Computed values

Task: estimate the HSE result for Pt on the Si site (Pt_{Si}) in 3C-carborundum (F4̄3m).
Answer: r_min(Pt–C), charge state q = -1 2.07 Å and off-centre displacement of the Pt atom at charge -1 0.01 Å